Calculated properties

DFT-r2SCAN predicts that Sc2TeO6 (P321) has a C11 of 270 GPa, a C12 of 115 GPa, a C13 of 129 GPa, a C33 of 224 GPa, a C44 of 81.5 GPa and a C14 of -1.5 GPa.